Relaxed structures from a DFT study of a Ga vacancy near the interface of Al2SiO5 on GaN(0001)

They can include metastable forms and reference structures, such as a clean host or a free molecule. Learned potentials proposed many of the starting structures, and made any amorphous part.

A periodic cell (Al60Ga149H8N150O152Si30, charge -2, net moment 1 μB), relaxed in HSE06:
549
Lattice="11.037 11.47 0 -11.92 11.47 0 0.5053 -0.5656 23.5528" pbc="T T T"
N 7.232 8.606 0.036
N -8.336 12.401 0.047
N 3.146 12.391 0.043
N 0.464 1.664 0.068
N 2.679 3.964 0.068
N -3.41 5.552 0.089
N -1.198 7.842 0.075
N -4.248 8.604 0.065
N -10.489 10.137 0.058
N 1 10.128 0.053
N -2.098 10.866 0.088
N 9.377 10.867 0.088
N 0.029 13.128 0.073
N 2.253 15.432 0.106
N -3.848 17.011 0.061
N -1.646 19.313 0.08
Ga 3.654 7.515 0.494
Ga -3.464 12.195 0.507
Ga 8.018 12.188 0.503
Ga -6.539 12.982 0.522
Ga 4.946 12.96 0.498
Ga 1.424 5.288 0.636
Ga -1.607 6.004 0.626
Ga -4.79 6.824 0.639
Ga -5.635 9.84 0.579
Ga 5.854 9.815 0.569
Ga 2.828 10.545 0.605
Ga -8.668 10.569 0.614
Ga -4.358 15.21 0.557
Ga 7.13 15.2 0.557
Ga -7.412 15.985 0.642
Ga 4.064 15.985 0.593
Ga 0.971 16.767 0.65
Ga -2.072 17.471 0.643
Ga 3.185 19.009 0.555
Ga -0.791 3 0.659
Ga 0.592 8.319 0.663
Ga -2.543 9.079 0.735
Ga -11.818 11.383 0.732
Ga -0.329 11.372 0.728
Ga -9.674 13.68 0.712
Ga 1.802 13.658 0.704
Ga -1.238 14.469 0.663
Ga -5.234 18.28 0.705
Ga 0.132 19.802 0.676
Ga -3.005 20.543 0.75
N 3.418 7.744 2.424
N -3.883 3.74 2.523
N -7.863 7.56 2.547
N -5.629 9.868 2.541
N 5.857 9.89 2.53
N -3.441 12.15 2.487
N 8.03 12.165 2.485
N -6.504 12.884 2.487
N 4.959 12.917 2.481
N -4.315 15.202 2.514
N -7.458 15.813 2.494
N -5.054 18.333 2.549
N -0.797 2.977 2.602
N 1.416 5.283 2.583
N -1.658 6.035 2.582
N -4.758 6.804 2.594
N 0.552 8.325 2.596
N -2.534 9.096 2.649
N -8.722 10.617 2.57
N 2.764 10.621 2.565
N -11.825 11.38 2.646
N -0.339 11.369 2.644
N -9.657 13.641 2.627
N 1.853 13.66 2.626
N -1.224 14.439 2.604
N 4.072 15.966 2.562
N 0.997 16.76 2.596
N -2.066 17.492 2.587
N 0.121 19.802 2.604
N -2.951 20.599 2.655
Ga -2.57 2.466 3.18
Ga 2.794 4.002 3.191
Ga -0.333 4.758 3.221
Ga -3.434 5.522 3.189
Ga -6.536 6.288 3.179
Ga -1.209 7.812 3.239
Ga -4.324 8.589 3.212
Ga 7.157 8.552 3.209
Ga -7.401 9.344 3.183
Ga 4.121 9.358 3.207
Ga -10.478 10.118 3.242
Ga 1.013 10.103 3.241
Ga -2.126 10.897 3.23
Ga 9.355 10.9 3.235
Ga -5.202 11.654 3.174
Ga 6.281 11.653 3.173
Ga -8.269 12.413 3.19
Ga 3.208 12.395 3.202
Ga -3.02 13.945 3.176
Ga -6.112 14.745 3.155
Ga 5.393 14.695 3.167
Ga 2.312 15.465 3.202
Ga -0.775 16.232 3.223
Ga -3.922 17.02 3.179
Ga 1.438 18.532 3.241
Ga -1.663 19.279 3.231
Ga 0.527 1.696 3.26
Ga 1.861 7.021 3.263
Ga 0.087 13.164 3.256
N -2.556 2.464 5.139
N -3.432 5.523 5.149
N -6.531 6.289 5.139
N -7.406 9.349 5.15
N -5.196 11.645 5.14
N 6.279 11.655 5.138
N -2.994 13.93 5.137
N -6.082 14.693 5.127
N 5.393 14.7 5.129
N 0.534 1.693 5.208
N 2.735 3.981 5.16
N -0.337 4.758 5.169
N 1.859 7.061 5.191
N -1.213 7.828 5.186
N -4.322 8.59 5.166
N 7.166 8.606 5.17
N 4.073 9.36 5.153
N -10.489 10.121 5.192
N 0.991 10.119 5.19
N -2.112 10.888 5.177
N 9.368 10.896 5.184
N -8.286 12.399 5.158
N 3.191 12.403 5.162
N 0.099 13.162 5.203
N 2.306 15.458 5.162
N -0.769 16.225 5.171
N -3.864 16.99 5.15
N 1.43 18.531 5.188
N -1.649 19.298 5.185
N 4.935 6.303 5.292
Ga 4.521 4.553 5.722
Ga 6.667 6.79 5.719
Ga 0.095 -0.089 5.833
Ga 2.317 2.216 5.803
Ga -0.789 2.976 5.788
Ga -3.88 3.735 5.768
Ga 1.446 5.263 5.796
Ga -1.657 6.034 5.778
Ga -4.77 6.799 5.769
Ga 3.669 7.543 5.788
Ga -7.836 7.569 5.797
Ga 0.56 8.337 5.83
Ga -2.554 9.099 5.796
Ga 8.92 9.096 5.792
Ga -5.649 9.869 5.789
Ga 5.837 9.855 5.792
Ga -8.722 10.625 5.815
Ga 2.761 10.614 5.821
Ga -0.344 11.377 5.829
Ga -3.438 12.163 5.792
Ga 8.041 12.157 5.796
Ga -6.525 12.937 5.769
Ga 4.953 12.921 5.779
Ga 1.871 13.677 5.811
Ga -1.236 14.446 5.785
Ga -4.332 15.216 5.755
Ga 4.071 15.978 5.773
Ga 0.99 16.74 5.796
Ga -2.114 17.504 5.769
Ga 0.11 19.811 5.824
N -0.785 2.977 7.743
N -3.879 3.734 7.724
N 4.495 4.488 7.735
N 1.432 5.275 7.749
N -1.651 6.039 7.724
N -4.775 6.797 7.722
N 6.727 6.808 7.732
N -7.833 7.563 7.745
N -5.654 9.866 7.747
N -3.423 12.156 7.747
N 8.053 12.161 7.749
N -6.537 12.924 7.727
N 4.94 12.934 7.73
N -1.223 14.445 7.74
N -4.318 15.2 7.723
N 4.063 15.982 7.728
N 0.998 16.745 7.746
N -2.082 17.508 7.722
N 0.088 -0.095 7.802
N 2.301 2.198 7.783
N 3.621 7.587 7.767
N 0.559 8.36 7.786
N -2.552 9.095 7.752
N 8.935 9.1 7.755
N 5.824 9.873 7.752
N -8.731 10.614 7.786
N 2.745 10.623 7.79
N -0.354 11.374 7.798
N 1.863 13.676 7.784
N 0.128 19.828 7.782
Ga -3.428 5.534 8.305
Ga 4.946 6.28 8.33
Ga -5.206 11.668 8.34
Ga 6.273 11.663 8.344
Ga -6.103 14.72 8.348
Ga -0.77 16.23 8.348
Ga -3.872 17.009 8.293
Ga 0.525 1.697 8.388
Ga -2.543 2.474 8.372
Ga 2.759 4.003 8.381
Ga -0.324 4.76 8.353
Ga -6.535 6.282 8.396
Ga 1.889 7.06 8.389
Ga -1.207 7.825 8.361
Ga -4.327 8.581 8.357
Ga 7.156 8.575 8.355
Ga -7.411 9.33 8.422
Ga 4.067 9.328 8.43
Ga -2.131 10.87 8.42
Ga 9.348 10.868 8.421
Ga -8.278 12.396 8.4
Ga 3.199 12.394 8.407
Ga 0.08 13.167 8.388
Ga -2.989 13.948 8.366
Ga 5.38 14.717 8.36
Ga 2.311 15.475 8.387
Ga 1.446 18.53 8.384
Ga -1.649 19.294 8.355
Ga -10.489 10.138 8.466
Ga 0.99 10.137 8.467
N -3.407 5.547 10.233
N -3.842 17.012 10.23
N -2.53 2.494 10.335
N -0.315 4.755 10.308
N 4.936 6.257 10.334
N 1.887 7.053 10.326
N -1.174 7.813 10.301
N -4.338 8.568 10.299
N 7.144 8.574 10.307
N -5.209 11.695 10.269
N 6.268 11.701 10.27
N -2.969 13.959 10.333
N -6.102 14.731 10.308
N 5.372 14.737 10.309
N -0.75 16.224 10.305
N 1.454 18.525 10.32
N -1.611 19.282 10.297
N 0.502 1.693 10.358
N 2.734 4.002 10.361
N -6.54 6.258 10.358
N -7.41 9.299 10.379
N 4.071 9.304 10.388
N -2.17 10.859 10.404
N 9.307 10.862 10.406
N -8.281 12.386 10.378
N 3.197 12.388 10.381
N 0.063 13.163 10.357
N 2.299 15.475 10.359
N -10.501 10.171 10.488
N 0.976 10.172 10.488
Ga -3.881 3.794 10.849
Ga -1.648 6.039 10.845
Ga -4.323 15.264 10.842
Ga -2.091 17.509 10.838
Ga 2.288 2.205 10.879
Ga -4.761 6.778 10.882
Ga 6.712 6.772 10.859
Ga 0.582 8.322 10.941
Ga -5.636 9.885 10.89
Ga 5.845 9.885 10.897
Ga -6.516 12.941 10.93
Ga 4.961 12.938 10.935
Ga 1.846 13.675 10.882
Ga 0.989 16.771 10.948
Ga 0.138 19.793 10.938
Ga -0.778 3.007 10.97
Ga 4.499 4.51 11.015
Ga 1.432 5.299 10.951
Ga -2.571 9.019 10.995
Ga 8.909 9.018 10.995
Ga -0.435 11.408 11.041
Ga 11.042 11.409 11.04
Ga -3.482 12.188 10.954
Ga 7.996 12.188 10.957
Ga -1.221 14.477 10.967
Ga 4.056 15.977 11.036
Ga -7.842 7.523 11.104
Ga 3.643 7.513 11.09
Ga -8.665 10.597 11.106
Ga 2.815 10.592 11.108
H -2.462 8.657 12.482
H -2.877 20.135 12.483
O -5.478 10.325 12.608
O 5.995 10.364 12.609
O 2.231 2.09 12.745
O -3.91 3.835 12.699
O -1.687 5.673 12.693
O -4.63 6.413 12.672
O 1.79 13.568 12.746
O -4.344 15.301 12.695
O -2.124 17.146 12.689
O -5.069 17.881 12.656
O 0.956 8.187 12.755
O -3.58 12.559 12.828
O 7.899 12.569 12.829
O -6.466 13.291 12.796
O 5.008 13.3 12.797
O 0.518 19.654 12.753
O -0.399 0.384 12.898
O -0.374 3.163 12.883
O 4.157 4.162 12.904
O 1.179 5.459 12.857
O 3.559 7.077 12.877
O -8.189 10.465 12.88
O 3.286 10.466 12.883
O -0.839 11.854 12.898
O -0.815 14.633 12.879
O 3.715 15.638 12.911
O 0.742 16.928 12.853
O 3.119 18.55 12.883
Al -4.812 13.74 13.408
Al 6.664 13.742 13.412
Al 0.614 1.781 13.509
Al -0.34 4.837 13.48
Al -3.284 5.434 13.495
Al 0.171 13.253 13.509
Al -0.782 16.308 13.476
Al -3.726 16.905 13.484
Al -8.056 13.719 13.593
Al 3.42 13.718 13.6
Al 2.151 6.658 13.777
Al 1.705 18.131 13.777
Al -2.421 11.667 13.88
Al 9.057 11.67 13.878
O -3.337 10.101 13.999
O 8.139 10.105 13.99
Si -5.022 10.078 14.091
Si 6.454 10.086 14.087
Si 0.553 8.82 14.183
Si 0.112 20.292 14.181
Al -5.116 7.046 14.274
Al 6.359 7.048 14.253
Si 4.277 4.771 14.43
O -10.14 10.201 14.446
O 1.334 10.202 14.449
Si -8.611 10.811 14.376
Si 2.864 10.81 14.378
Si 3.834 16.243 14.438
O -0.982 8.886 14.473
O -1.423 20.361 14.471
O -3.344 7.043 14.607
O -5.521 8.649 14.627
O 5.953 8.652 14.603
O -8.466 12.379 14.648
O 3.007 12.378 14.65
O -3.789 18.517 14.597
O 5.556 5.612 14.819
Al -2.642 8.643 14.837
Al 8.833 8.644 14.827
O 5.116 17.078 14.83
O -2.726 4.492 14.873
O -3.163 15.968 14.866
O 2.952 5.514 15.09
O 1.156 7.538 15.074
O -4.801 13.874 15.082
O 6.658 13.881 15.084
O -7.824 14.73 15.124
O 3.648 14.732 15.129
O 2.511 16.99 15.093
O 0.712 19.009 15.072
O 0.778 1.709 15.181
O -5.439 11.182 15.158
O 6.043 11.183 15.166
O 0.339 13.186 15.183
O -0.288 5.255 15.257
O -0.721 16.721 15.253
O -2.2 12.228 15.461
O 9.265 12.237 15.458
O -7.921 10.292 15.832
O 3.556 10.292 15.834
Si -1.713 4.763 16.022
Si -2.15 16.233 16.014
Al 0.108 6.757 16.432
O -2.857 9.251 16.404
O 8.612 9.258 16.392
Al -0.338 18.229 16.431
Al 1.08 0.838 16.575
Al -6.297 11.097 16.647
Al 5.174 11.105 16.647
Al 0.633 12.294 16.567
Si -5.24 13.907 16.577
Si 6.228 13.91 16.581
Al -8.272 13.867 16.727
Al 3.182 13.88 16.739
O -1.374 3.371 16.833
O -6.604 12.985 16.826
O 4.861 12.994 16.834
O -1.809 14.838 16.821
O 1.763 3.517 16.947
O -10.693 10.592 16.882
O 0.783 10.582 16.879
O 1.342 14.982 16.94
O -2.21 17.585 16.946
Al 2.782 5.04 16.958
O -1.777 6.113 16.955
Al -2.428 12.837 17.008
Al 9.044 12.828 17.012
Al 2.345 16.522 16.958
O -5.327 15.355 17.222
O 6.153 15.358 17.23
O -9.216 12.46 17.299
O 2.254 12.455 17.301
O 1.472 6.186 17.415
O -0.306 8.158 17.391
Al -8.811 10.645 17.385
Al 2.664 10.641 17.385
O 1.03 17.658 17.412
O -0.745 19.634 17.385
O -4.141 13.077 17.526
O 7.327 13.079 17.53
Al 0.228 3.245 17.677
O 4.001 3.873 17.738
O 3.894 6.598 17.69
O -4.763 6.765 17.745
O 6.72 6.772 17.748
Al -0.202 14.711 17.66
O 3.561 15.359 17.747
O 3.453 18.08 17.69
Si -3.326 9.704 17.823
Si 8.155 9.702 17.817
O -4.935 10.138 17.762
O 6.544 10.136 17.769
O -0.169 1.394 17.869
O -0.606 12.861 17.862
Si 0.406 9.426 17.97
Si -0.035 20.902 17.968
Al -3.042 6.728 18.23
O -9.443 9.058 18.188
O 2.036 9.053 18.187
O -7.256 10.803 18.204
O 4.221 10.803 18.204
O -2.544 11.19 18.228
O 8.936 11.191 18.219
Al -3.479 18.195 18.229
Si -6.156 6.896 18.525
Si 5.324 6.88 18.527
Al 2.425 7.32 18.454
Al 1.978 18.795 18.452
Al -6.369 15.534 18.603
Al 5.11 15.554 18.604
O -3.023 8.441 18.798
O 8.47 8.441 18.788
O -0.167 4.104 19.127
O -0.596 15.572 19.106
Al 5.445 10.046 19.209
Al -6.028 10.062 19.22
O -0.224 10.206 19.197
Al -1.163 11.629 19.248
O -0.669 21.676 19.197
O -2.64 5.307 19.273
O -6.5 8.308 19.254
O 4.961 8.296 19.252
Al 10.311 11.627 19.251
O -3.066 16.77 19.258
O -2.311 2.542 19.423
Al -4.373 13.197 19.4
Al 7.098 13.211 19.4
O -2.739 14.005 19.417
O 5.369 5.57 19.544
O -5.725 14.266 19.63
O 5.748 14.29 19.646
Si -2.134 15.544 19.636
O 4.925 17.058 19.554
Si -1.707 4.081 19.65
O -4.83 11.541 19.976
O 6.666 11.564 19.986
O 2.058 6.96 20.055
O 1.63 18.422 20.05
O -0.796 0.904 20.9
O -1.225 12.373 20.898
O -6.137 10.015 21.081
O 5.354 10.014 21.059
O 1.41 2.569 21.311
O -1.344 3.8 21.275
O 2.314 4.726 21.298
O -2.098 7.316 21.319
O 6.353 7.489 21.33
O -3.454 9.84 21.349
O 8.035 9.831 21.329
O -10.19 11.092 21.315
O 1.296 11.087 21.319
O -4.236 13.453 21.323
O 7.233 13.486 21.34
O 0.983 14.034 21.331
O -1.761 15.269 21.262
O 1.883 16.194 21.332
O -2.522 18.768 21.302
O -5.142 7.498 21.367
O -8.563 9.041 21.379
O 2.927 9.041 21.364
O -7.314 14.095 21.399
O 4.167 14.093 21.426
Al -5.833 5.882 21.53
Al 5.677 5.866 21.544
O 0.256 6.016 21.468
Si 2.423 6.351 21.496
O 4.053 6.677 21.493
Al 4.612 8.433 21.534
O 0.234 8.639 21.469
Si -4.733 10.793 21.489
Si 6.759 10.783 21.477
Al -2.472 13.612 21.55
Si -5.68 14.403 21.532
Si 5.797 14.416 21.526
O -5.219 15.942 21.474
O 6.233 15.962 21.508
O -0.128 17.504 21.497
Si 1.95 17.827 21.51
O 3.591 18.157 21.518
O -0.21 20.113 21.471
Al -2.036 2.142 21.55
Al 0.464 4.233 21.602
Al -6.886 8.442 21.569
Al 0.028 15.701 21.623
Al -3.563 8.132 21.726
Al 7.928 8.118 21.718
Al 0.83 0.994 21.771
Al 3.049 3.209 21.795
Si -9.967 9.592 21.841
Si 1.522 9.582 21.833
Al 0.393 12.457 21.773
Al 2.61 14.678 21.817
Si -0.611 7.311 21.873
Si -1.048 18.784 21.885
H -2.944 5 22.623
H -1.588 10.22 22.624
H 9.887 10.218 22.625
H -7.879 11.842 22.582
H 3.596 11.825 22.578
H -3.387 16.463 22.598
N 6.739 11.13 23.242
N -4.746 11.125 23.257
N -2.014 1.931 23.439
N 2.308 6.518 23.351
N -2.448 13.396 23.434
N -5.601 14.156 23.393
N 5.873 14.162 23.424
N 1.867 17.994 23.389
N 0.204 4.17 23.528
N -6.014 5.719 23.547
N 5.481 5.705 23.515
N -6.857 8.744 23.517
N 4.635 8.742 23.481
N -0.233 15.638 23.537
